Simulation summary

When tetragonal La2Cu3AgGa4 (space group No. 115) is calculated with r²SCAN, the Bader partial charge averaged over La sites is 1.54 e, the Bader partial charge averaged over Cu sites is -0.53 e, the Bader partial charge averaged over Ag sites is -0.60 e and the Bader partial charge averaged over Ga sites is -0.22 e.

We ran r²SCAN+rVV10 on cubic Rb2LiGdBr6 (space group No. 225) and found that its Bader partial charge averaged over Rb sites is 0.88 e, its Bader partial charge averaged over Li sites is 0.91 e, its Bader partial charge averaged over Gd sites is 1.98 e and its Bader partial charge averaged over Br sites is -0.78 e.

We ran r²SCAN+rVV10 on monoclinic CoAuTe4 (space group No. 12) and found that its Bader partial charge averaged over Co sites is 0.16 e, its Bader partial charge averaged over Au sites is -0.30 e and its Bader partial charge averaged over Te sites is 0.03 e.

When orthorhombic CaPtZnGa2 (space group No. 44) is calculated with r²SCAN, the Bader partial charge averaged over Ca sites is 1.44 e, the Bader partial charge averaged over Pt sites is -1.44 e, the Bader partial charge averaged over Zn sites is 0.15 e and the Bader partial charge averaged over Ga sites is -0.07 e.

When monoclinic C8H5FeNO2S (space group No. 11) is calculated with r²SCAN+rVV10, the Bader partial charge averaged over N sites is -1.44 e, the Bader partial charge averaged over H sites is 0.13 e, the Bader partial charge averaged over Fe sites is 1.03 e, the Bader partial charge averaged over C sites is 0.24 e, the Bader partial charge averaged over O sites is -1.19 e and the Bader partial charge averaged over S sites is 0.19 e.

We ran r²SCAN on orthorhombic LaMgIrIn3 (space group No. 51) and found that its Bader partial charge averaged over La sites is 1.40 e, its Bader partial charge averaged over Mg sites is 1.54 e, its Bader partial charge averaged over Ir sites is -2.03 e and its Bader partial charge averaged over In sites is -0.30 e.

When MnCu7Zn4 (space group P-1) is calculated with r²SCAN, the Bader partial charge averaged over Mn sites is 0.63 e, the Bader partial charge averaged over Cu sites is -0.18 e and the Bader partial charge averaged over Zn sites is 0.15 e.

When hexagonal Mg4Ir2InGe (space group No. 187) is calculated with r²SCAN, the Bader partial charge averaged over Mg sites is 1.54 e, the Bader partial charge averaged over Ir sites is -2.94 e, the Bader partial charge averaged over In sites is 0.00 e and the Bader partial charge averaged over Ge sites is -0.31 e.

When rhombohedral Fe4Co8Ga3Ge (space group No. 166) is calculated with r²SCAN, the Bader partial charge averaged over Fe sites is 0.37 e, the Bader partial charge averaged over Co sites is -0.26 e, the Bader partial charge averaged over Ga sites is 0.22 e and the Bader partial charge averaged over Ge sites is -0.08 e.

When monoclinic RaAm(PO4)2 (space group No. 15) is calculated with r²SCAN, the Bader partial charge averaged over Ra sites is 1.76 e, the Bader partial charge averaged over Am sites is 2.51 e, the Bader partial charge averaged over P sites is 3.87 e and the Bader partial charge averaged over O sites is -1.50 e.

We ran r²SCAN on orthorhombic Ca3Pt2Au (space group No. 65) and found that its Bader partial charge averaged over Ca sites is 1.38 e, its Bader partial charge averaged over Pt sites is -1.49 e and its Bader partial charge averaged over Au sites is -1.16 e.

When rhombohedral Cu3Mn3Te8 (space group No. 166) is calculated with r²SCAN, the Bader partial charge averaged over Cu sites is 0.25 e, the Bader partial charge averaged over Mn sites is 0.91 e and the Bader partial charge averaged over Te sites is -0.43 e.

We ran r²SCAN+U on CuCr2(P2O7)2 (space group P21/c) and found that its Bader partial charge averaged over Cu sites is 1.29 e, its Bader partial charge averaged over Cr sites is 2.03 e, its Bader partial charge averaged over P sites is 3.90 e and its Bader partial charge averaged over O sites is -1.50 e.

When tetragonal Pd12In3Sn (space group No. 123) is calculated with r²SCAN, the Bader partial charge averaged over Pd sites is -0.29 e, the Bader partial charge averaged over In sites is 0.85 e and the Bader partial charge averaged over Sn sites is 0.89 e.

When hexagonal Sc3RuPt2Ga3 (space group No. 189) is calculated with r²SCAN, the Bader partial charge averaged over Sc sites is 1.62 e, the Bader partial charge averaged over Ru sites is -1.14 e, the Bader partial charge averaged over Pt sites is -1.79 e and the Bader partial charge averaged over Ga sites is -0.04 e.

We ran r²SCAN on rhombohedral Y2Mg2Cu15 (space group No. 166) and found that its Bader partial charge averaged over Y sites is 1.73 e, its Bader partial charge averaged over Mg sites is 1.51 e and its Bader partial charge averaged over Cu sites is -0.43 e.

When triclinic C22H18N4O2 (space group No. 2) is calculated with r²SCAN+rVV10, the Bader partial charge averaged over C sites is 0.23 e, the Bader partial charge averaged over H sites is 0.14 e, the Bader partial charge averaged over O sites is -1.23 e and the Bader partial charge averaged over N sites is -1.28 e.

We ran r²SCAN+U+rVV10 on triclinic C12H20CoN2O12 (space group No. 2) and found that its Bader partial charge averaged over N sites is -0.70 e, its Bader partial charge averaged over H sites is 0.44 e, its Bader partial charge averaged over Co sites is 1.50 e, its Bader partial charge averaged over C sites is 0.44 e and its Bader partial charge averaged over O sites is -1.18 e.

We ran r²SCAN+rVV10 on triclinic C14H13N3O8 (space group No. 2) and found that its Bader partial charge averaged over C sites is 0.34 e, its Bader partial charge averaged over H sites is 0.38 e, its Bader partial charge averaged over O sites is -1.05 e and its Bader partial charge averaged over N sites is -0.45 e.

We ran r²SCAN on hexagonal TaPtCu (space group No. 187) and found that its Bader partial charge averaged over Ta sites is 1.33 e, its Bader partial charge averaged over Pt sites is -1.19 e and its Bader partial charge averaged over Cu sites is -0.14 e.

When orthorhombic Sr3Pd3Zn (space group No. 63) is calculated with r²SCAN, the Bader partial charge averaged over Sr sites is 1.28 e, the Bader partial charge averaged over Pd sites is -1.24 e and the Bader partial charge averaged over Zn sites is -0.13 e.

When tetragonal V2CrMn (space group No. 123) is calculated with r²SCAN, the Bader partial charge averaged over V sites is 0.55 e, the Bader partial charge averaged over Cr sites is -0.40 e and the Bader partial charge averaged over Mn sites is -0.70 e.

When tetragonal BiIn2S4 (space group No. 126) is calculated with r²SCAN+rVV10, the Bader partial charge averaged over Bi sites is 0.97 e, the Bader partial charge averaged over In sites is 1.33 e and the Bader partial charge averaged over S sites is -0.91 e.

When tetragonal La2RhPt3Ga4 (space group No. 115) is calculated with r²SCAN, the Bader partial charge averaged over La sites is 1.66 e, the Bader partial charge averaged over Rh sites is -0.68 e, the Bader partial charge averaged over Pt sites is -1.41 e and the Bader partial charge averaged over Ga sites is 0.39 e.